We ran r2SCAN+rVV10 on La3SbI3 (I4132) and found that its unscreened plasma energy of free electrons is 1.56 eV, its lowest plasmon is 9.80 eV, its sunlight absorbed by an opaque piece is 64 %, its daylight through a 10 nm film is 74 % and its mean interband ε2 from 800 to 2500 nm is 17.

When SrPd4Sn2 (I4/mcm) is calculated with r²SCAN (remark: metallic, and in good metals electrons carry most of the heat), the bulk over shear modulus is 4.63, the longitudinal sound speed is 4.00 km/s, the transverse sound speed is 1.64 km/s, the mean sound speed is 1.85 km/s, the Debye temperature is 203 K and the minimum lattice thermal conductivity is 0.55 W/(m K).

When AuNb3Ti3 (P-1) is calculated with r²SCAN, the magnetisation is 0.060 T and the spin polarisation at Fermi level is 8 %.

When SnAu5 (P-1) is calculated with r²SCAN, the states at the Fermi level per eV per atom of its element (Au 5d) is 0.094, the states at the Fermi level per eV per atom of its element (Sn 5s) is 0.14 and the states at the Fermi level per eV per atom of its element (Sn 5p) is 0.47.

We ran r²SCAN on Y3Sc3IrSi2 (P-62m) and found that its net moment is 0.15 μB per atom.

We ran r²SCAN on Hf6MnSe2 (P-62m) and found that its states at Fermi level with spin-orbit coupling is 0.53 per eV per atom.

We ran r²SCAN on Ca2Pt3Al9 (C2/c) and found that its states at Fermi level with spin-orbit coupling is 0.16 per eV per atom and its cohesive energy with spin-orbit coupling is 4.57 eV/atom.

When CmAsS (P21/m) is calculated with r²SCAN, the formation energy with spin-orbit coupling is -1.682 eV/atom and the states at Fermi level with spin-orbit coupling is 0.003 per eV per atom.